compound; space group; system; functional; result
ZrVS4; P-6m2; -1% equibiaxial strain in (0001); r²SCAN; "density of states within about 0.2 eV of the Fermi energy 0.149 states/eV per atom; degree of spin polarisation around EF 16.60 %; largest atomic spin magnetic moment 0.998 μ_B"
Ag3Cu3Sn2; P-6m2; +1.2% uniaxial strain along [1-100]; PBEsol; "density of states within about 0.2 eV of the Fermi energy 0.261 states/eV per atom; total energy per atom referenced to zero strain 0.647 meV/atom; applied uniaxial stress (σ > 0 for tension) 1.063 GPa"
MoReS4; P-6m2; -; vdW-DF-C09; density of states within about 0.2 eV of the Fermi energy 0.600 states/eV per atom
platinum dibismuthide; P31m; -; PBE; density of states within about 0.2 eV of the Fermi energy 0.420 states/eV per atom